DFT results

HfSe8VZr2 [#12], freestanding sheet, thickness of 2 layers
functional: PBE+D3(BJ)
spin polarization near the Fermi level: 81.30 %

ReS3SeW [#156]
functional: PBE+D3(BJ)
spin polarization near the Fermi level: 19.72 %
largest on-site spin moment: 0.313 Bohr magnetons

Ni3Fe, (111) film, about 8 Å thick, with Pt for the outermost Ni
functional: PBEsol
remark: doubtful
spin polarization near the Fermi level: -49.09 %

L21 AlMn2V
functional: PW91
remark: doubtful: the average over energy may be far from the value at the Fermi level itself, and can even change the other way
spin polarization near the Fermi level: -70.72 %

AlCoCu (110) [#216], 9.7 Å thick film
functional: PBEsol
remark: doubtful: the run may have ended in a false, metastable or unconverged electronic or spin state
spin polarization near the Fermi level: -44.13 %

half-Heusler NiMnSb [F-43m], (110) surface, 8.3 Å film
functional: PBEsol
remark: doubtful: the average over energy may be far from the value at the Fermi level itself, and can even change the other way
spin polarization near the Fermi level: 64.81 %

Fe4Ni (001) [#139], 7.1 Å thick film
functional: PBE
spin polarization near the Fermi level: -77.10 %
largest on-site spin moment: 2.875 Bohr magnetons

NbS8VW2 [#25]
functional: revTPSS
remark: doubtful
spin polarization near the Fermi level: -5.85 %
largest on-site spin moment: 0.315 Bohr magnetons

NiAs-type chromium monoantimonide [#194]
functional: r2SCAN
remark: doubtful: a reported test of magnetic order or of stability may not show what is said of it
spin polarization near the Fermi level: 70.87 %

L12 Fe3Ga
functional: PBEsol
spin polarization near the Fermi level: -23.22 %
largest on-site spin moment: 2.307 Bohr magnetons
lab value: Fe3Ga (Fm-3m): ordered moment 1.5 μB (for Fe, 298 K, site A)

Cu2MnSn (001) [#63], 6.5 Å thick film
functional: PBEsol
remark: doubtful
spin polarization near the Fermi level: -19.47 %

CoIr, (001) thin film, approximately 9 Å thick, {311} in cubic notation, with ruthenium replacing the outermost iridium
functional: PBEsol
spin polarization near the Fermi level: -9.42 %
largest on-site spin moment: 1.228 Bohr magnetons